Simulation summary

| Formula | Case | Theory | Remark | Result |
|---|---|---|---|---|
| [Ce(H₂O)₈]^3+ + C₂H₆O₇P₂^2- = [Ce(C₂H₆O₇P₂)(H₂O)₆]^+ + 2 H₂O (aqueous) | ligand, in any protonation state: 1-hydroxyethane-1,1-diphosphonate | ωB97M-V/C-PCM//B3LYP-D4 with no outer waters | the same calculation in ωB97M-V/SMD missed its lab check | log K for binding at 25 °C 28.2 |
| wurtzite GaN with Mg on 16.7% of the cation sites and Si on 16.7% of the cation sites | (0001) film at -2% biaxial strain, one quasi-random Ga32Mg8Si8N48 cell, lowest unconstrained path found for polarization reversal in 48 formula units | PBEsol | not checked against measurements | switching barrier Eb 106.5 meV per formula unit |
| hexagonal GaN | Fe-on-Ga substitution complexed with a Be-on-Ga substitution (Fe_Ga–Be_Ga), charge -1, spin 5/2, about C1 symmetry, nucleus: Ga with 4 N at 1.94 to 1.96 Å, 3.21 Å from the atom with the most spin, mean of 2 alike | PBEsol on HSE06 geometries | - | nuclear quadrupole coupling constant (NQCC) of gallium-69 2.49 MHz; N↑ − N↓ in the atom's Voronoi cell 0.013 electrons |
| fluorinated m-HfO₂(-111) (18.3 F/nm²) | recoil ejection of HfF from the surface, kick along the outward surface normal applied to HfF as a unit, 3 Hf-O and 4 Hf-F surface bonds, Hf 1.78 Å beneath the topmost atom, 1.31 nm² supercell, T = 0 K | r²SCAN molecular dynamics | not checked against measurements; it probably comes clear as an ion, and the cost of making it neutral is counted | estimated asymptotic outward kinetic energy of HfF₃ for an initial recoil energy of 13.84 eV 0.41 eV |
| antipolar Pbca phase of Hf₀.₇₅Zr₀.₂₅O₂ with Gd substituted on 12.5% of the cation sites and 3.12% of the O sites vacant for charge compensation | σ = 0, single SQS configuration, Hf₂₁Zr₇Gd₄O₆₂ | LDA | not checked against measurements | shortest cell edge in the pseudocubic setting 5.017 Å; intermediate edge length of the pseudocubic cell 5.076 Å; long-axis lattice parameter of the pseudocubic cell 5.208 Å |
| O vacancy near the interface of amorphous Al₂O₃ on monolayer MoS₂ | a-Al₂O₃, distance to interface 1: 6.2 Å, site coordination: 3 Al, EF = E_VBM(ML MoS₂), reference: O₂ molecule | r²SCAN+rVV10 | one site in one model; not checked against measurements | E_form(q = +1) 4.96 eV; E_form(q = 0) 7.20 eV |
| gas-phase reaction [ZnMeF]2 → 2 ZnMeF | - | a collision-limit estimate on CCSD(T)//PBE0-D3(BJ) | not checked against measurements | log10 of the upper-bound first-order rate constant (s⁻¹) in the high-pressure limit at 200 °C 3.2; log10 of the upper-bound first-order rate constant (s⁻¹) in the high-pressure limit at 300 °C 5.6; log10 of the upper-bound first-order rate constant (s⁻¹) in the high-pressure limit at 400 °C 7.3 |
| gaseous SiMe3Cl | name: chlorotrimethylsilane | G0W0@ωB97X-D3(BJ)//ωB97X-D3(BJ) | - | vertical ionization energy from occupied level 1 (counted from the HOMO, degenerate levels as one) 10.9 eV; vertical ionization energy from occupied level 2 (counted from the HOMO, degenerate levels as one) 12.2 eV; vertical ionization energy from occupied level 3 (counted from the HOMO, degenerate levels as one) 12.5 eV; vertical ionization energy from occupied level 4 (counted from the HOMO, degenerate levels as one) 13.9 eV; vertical ionization energy from occupied level 5 (counted from the HOMO, degenerate levels as one) 14.3 eV; vertical ionization energy from occupied level 6 (counted from the HOMO, degenerate levels as one) 14.8 eV |
| trigonal YOF | Pd interstitial defect (Pdᵢ) | HSE06 | a lower state may be missing; this method missed its lab check on levels | zero-phonon energy for electron capture at a centre of charge +1 3.33 eV; Franck–Condon shift for electron capture at charge +1 1.16 eV; mean phonon energy ħω for electron capture at q = +1 59 meV; lower-bound estimate of the Huang–Rhys parameter S for electron trapping in charge state +1 19.9; classical barrier for nonradiative electron capture in the +1 charge state 1.01 eV; emission peak energy for radiative electron capture in charge state +1 2.17 eV |
| ferroelectric o-phase (Pca21) Hf₀.₅Zr₀.₅O₂ (001) layer between two grounded Ti-terminated TiN (111) contacts | 8 cation planes thick, ordered alloy, rock-salt TiN strained to fit the film, abrupt single-domain model, polarization counted from cubic fluorite, polarized from bottom to top, with one added H atom between cation planes 6 and 7 from the bottom, one per 79 Å², neutral cell, planes counted from the interface that the polarization points away from | r²SCAN+rVV10 | not checked against measurements; the film became distorted at an interface | polar cation–anion offset (out of plane, cation plane no. 2) 0.25 Å; polar cation–anion offset (out of plane, cation plane no. 3) 0.26 Å; polar cation–anion offset (out of plane, cation plane no. 4) 0.27 Å; polar cation–anion offset (out of plane, cation plane no. 5) 0.27 Å; polar cation–anion offset (out of plane, cation plane no. 6) 0.27 Å; polar cation–anion offset (out of plane, cation plane no. 7) 0.20 Å |
| Al(CH3)F2 adsorbed on Al-terminated Ni2Al3(10-11) | - | detailed balance with unit sticking on optB88-vdW//rev-vdW-DF2 | the same calculation in rev-vdW-DF2 missed its lab check on binding energies | log10 k_des(200 °C) in s⁻¹ -7.7; log10 k_des(300 °C) in s⁻¹ -3.4; log10 k_des(400 °C) in s⁻¹ -0.4 |
| zinc blende GaAs | Ga on the As site (Ga_As), μ_tot(q = -1) = 1 μB, μ_tot(q = -2) = 0 μB | r2SCAN | - | mass-weighted lattice relaxation ΔQ between the -1 and -2 charge states 2.19 amu^½ Å; ΔR_max between charge states -1 and -2 0.09 Å |